We ran HSE12 on Fe4BaO7 (space group #176) (+2.25% uniaxial strain along [1-100]) (remark: not the ground state) and found that its highest spin moment of any atom is 4.250 μ_B.

Experiment gives Al2Te3 (phase not stated) a band gap of 2.5 eV. We ran AM05 on Al2Te3 (space group #44) and found that its computed bandgap is 1.03 eV.

When Co5USi3 (space group #123) is calculated with GGA-PBEsol, the bulk modulus K is 174 GPa.

We ran GGA-PBEsol on Pt10Mn (space group #12) and found that its theoretical density is 20.42 g/cm³, its mean nearest-neighbour distance is 2.714 angstrom, its cell parameter a is 14.06 angstrom, its cell parameter along the b axis is 3.893 angstrom, its lattice parameter c is 6.180 angstrom and its lattice angle β of the conventional cell is 105.2 degrees.

We ran GGA-PBEsol on Ni7Fe2Mn5 (space group #123) (+3.6% biaxial strain in the (001) plane, other dimensions held) and found that its net magnetization is 2.04 μB/atom.

When BiAgSr2 (space group #123) (started as P4/mmm (form 2)) is calculated with RPA@r2SCAN, the ΔEf is -0.64 eV per atom.

We ran r²SCAN on Os2ScGe2 (space group #139) and found that its bulk modulus K is 174 GPa.

When Rh3YbB2 (space group #191) is calculated with MS2, the density of states within about 0.2 eV of the Fermi energy is 0.168 states/eV per atom.

We ran HSE on CuCoIrW (space group #216) (at 6 GPa) and found that its volume is 13.1 Å³ per atom.

When CoHf4Zr (space group #123) (-2.4% uniaxial strain along [001]) is calculated with DFT-LDA, the density of states within about 0.2 eV of the Fermi energy is 1.082 states/eV per atom.

When Sn3SeTe2 (space group #164) (-0.5% uniaxial strain along [0001]) is calculated with PET-OMAD-S (machine-learned potential), the volume is 29.3 Å³ per atom.

When Co3PtNb2 (space group #166) is calculated with LDA (VWN), the density of states within about 0.2 eV of the Fermi energy is 1.507 states/eV per atom.